| Crystal | Symmetry | Case | Theory | Remark | Result |
|---|---|---|---|---|---|
| O-deficient site (V_O) with added H close to the a-La2O3/a-SiO2 interface | - | 1.6 angstroms inside the SiO2 (amorphous) from interface 1 | HISS | one site in one model; the passivant doesn't stay bonded at the defect; its depth differs with its charge; the same calculation in HSE06 missed its lab check | thermodynamic transition level ε(+1/-1) relative to the valence band maximum of amorphous La2O3 4.15 eV |
| monoclinic ZrO2 | P21/c | C on O's site next to Y on Zr's site, charge +2, at a 3-fold site of O, C1 symmetry, local vibrational mode: the 2nd highest of 2, mainly a stretch of O-C | HSE06 at r2SCAN's lattice | its lab check passed, but had no case like this | harmonic vibrational frequency 978 cm-1 |
| adsorbed H2O on Mo(321) with preadsorbed N(CH3)2 at 3.6 per nm² | - | lateral cell area: 1.11 nm² | rev-vdW-DF2 | this method missed its lab check on clean surfaces | adsorption energy E_ads (negative = bound) -0.52 eV; E_ads − E_ads(clean surface), positive if weaker 0.33 eV |
| 4H-SiC | - | interstitial F paired with a C interstitial, 4H polytype, charge state -3 | r2SCAN | - | Bader charge of one C atom 1.2 Å from the defect center -1.93 e; Bader charge of one Si atom 1.4 Å from the defect center 2.76 e; Bader charge of one C atom 1.6 Å from the defect center -2.10 e; Bader charge of one Si atom 2.1 Å from the defect center 2.79 e; ⟨q_Bader⟩ over 2 C atoms at 2.4 Å from the defect centre -2.74 e; Bader charge of one Si atom 2.6 Å from the defect center 2.79 e |